Simulation summary

Q: What does LDA give for a neutral Zn monovacancy (site 1 of 2) in CdMg3O6Zn2 (No. 156) (supercell size: 36 atoms) (remark: doubtful: the moment doesn't fit the electron count, so bands are partly filled on this k-mesh)?
A: The total magnetic moment per cell is 1.747 Bohr magnetons and the maximum local spin moment is 0.277 Bohr magnetons.

Task: estimate the SCAN result for Sb at the Mn position in MnS (manganous sulfide) (No. 166) (on 1 of 14 sublattice sites).
Answer: total magnetic moment per cell 4 Bohr magnetons and maximum local spin moment 4.359 Bohr magnetons